Simulation summary

Compound & Space group & Method & Remark & Result \\
\hline
Ba$_{2}$RuO$_{6}$ & Imm2 & r²SCAN & the magnetic order is undecided & magnetization M 0.22 μ_B/atom \\
Zn$_{2}$Co$_{3}$IrS$_{8}$ & P4$_{3}$32 & r²SCAN & - & bulk modulus B 118 GPa \\
MnScF$_{7}$ & Imma & r2SCAN+U & - & average volume per atom 14.3 A^3/atom \\
γ-Ge$_{3}$N$_{4}$ & - & HSE & - & calculated energy band gap 3.44 eV \\
Li$_{3}$Cu$_{3}$MgNiO$_{8}$ & R-3m & r2SCAN+U & - & largest local moment 1.72 Bohr magnetons; saturation magnetization 0.67 T; FM stabilisation energy against the most favourable competing order 6.8 meV per magnetic atom \\
SrMnGeO$_{5}$ & C2/c & r2SCAN+U & - & E$_{f}$ -2.31 eV per atom \\
CaUO$_{4}$ & Pca2$_{1}$ & r²SCAN & - & magnetization M 0.00 μ_B/atom \\
Na2BaMn(PO4)2 & P-3m1 & r2SCAN+U & - & magnetization M 0.00 μ_B/atom \\
LaF & I4$_{1}$/amd & r2SCAN+rVV10 & - & magnetization M 0.00 μ_B/atom \\
Cu$_{2}$HfO$_{4}$ & P2$_{1}$ & r²SCAN & - & E$_{f}$ -2.02 eV per atom \\
FePd$_{7}$ & I4/mmm & r²SCAN & - & magnetization M 0.72 μ_B/atom \\
BaMnO$_{2}$ & I-42d & HSE & - & mean altermagnetic spin-splitting energy calculated with the HSE06 hybrid functional 0.013 eV \\
V$_{2}$SiO$_{4}$ & Fd-3m & r²SCAN & - & modulus of rigidity 105 GPa; E 270 GPa \\
NiSi9 & R-3m & r²SCAN & - & average volume per atom 18.4 A^3/atom \\
Ca$_{2}$Y$_{2}$O$_{5}$ & R-3m & PET-MAD, harmonic, on a structure that the potential relaxed and DFT didn't & - & MLIP-predicted lowest ω$_{opt}$(Γ) (< 0 if imaginary) 102 cm^-1; MLIP highest zone-center phonon frequency without the non-analytical correction 535 cm^-1; minimum phonon frequency over cell-doubling q-points with a machine-learned interatomic potential (negative values denote imaginary frequencies) 49 cm^-1; imaginary soft-mode frequency from an ML potential (most negative value, 0 if none) 0 cm^-1; phonon ω$_{max}$ (MLIP) 620 cm^-1; first moment of the normalised phonon DOS from a machine-learned potential 295 cm^-1 \\
beta-TeO$_{3}$ & - & r2SCAN+rVV10 & - & magnetization M 0.00 μ_B/atom \\
Ti$_{2}$TaB$_{6}$ & P6/mmm & r²SCAN & - & magnetization M 0.00 μ_B/atom \\
Ti$_{2}$Zn$_{3}$Si & Fmmm & GGA-PBEsol & - & average volume per atom 14.6 A^3/atom \\
Al3BC3 & P63/mmc & HSE06 under pressure (with r2SCAN's cells and pressures) & - & dE_g/d ln V of the lowest direct gap (HSE06) -0.38 eV \\
ScAl$_{3}$O$_{6}$ & Pna2$_{1}$ & r²SCAN & - & average volume per atom 9.8 A^3/atom \\
WMoO$_{6}$ & P2$_{1}$/c & r2SCAN+U & - & average volume per atom 13.3 A^3/atom \\
BaMn$_{3}$FeF$_{11}$ & P6$_{3}$ & PBE0 & - & average volume per atom 14.2 A^3/atom \\
B2CO5 & Cmc21 & r²SCAN & - & bulk modulus B 181 GPa \\
Si(SeO$_{3}$)$_{2}$ & P6$_{3}$mc & the RPA on formation and cohesion (on r2SCAN's orbitals) & - & E$_{f}$ (RPA) -1.32 eV per atom; cohesive energy in the random-phase approximation 3.98 eV per atom \\
Be2(NO3)3F & C2 & r2SCAN+rVV10 & - & average volume per atom 15.9 A^3/atom \\
Y4CoSi2 & P-3 & r²SCAN & - & E$_{f}$ -0.59 eV per atom \\
FeCoAl4 & P4/mmm & r²SCAN & - & E$_{f}$ -0.33 eV per atom \\
PAt$_{3}$O$_{4}$ & P4/nmm & r2SCAN+rVV10 & - & magnetization M 0.00 μ_B/atom \\
Li3NiScVMo2O8 & C222 & r2SCAN+U & - & largest local moment 2.14 Bohr magnetons; saturation magnetization 0.00 T; FM stabilisation energy against the most favourable competing order -156.5 meV per magnetic atom \\
Ba2Hf7O16 & R-3 & r²SCAN & - & calculated energy band gap 4.62 eV \\
La2NiO5 & Pc & r2SCAN+U & the magnetic order is undecided & largest local moment 1.55 Bohr magnetons; saturation magnetization 0.11 T; FM stabilisation energy against the most favourable competing order 0.0 meV per magnetic atom \\
LaYTiO$_{5}$ & Pnma & r²SCAN & - & average volume per atom 14.4 A^3/atom \\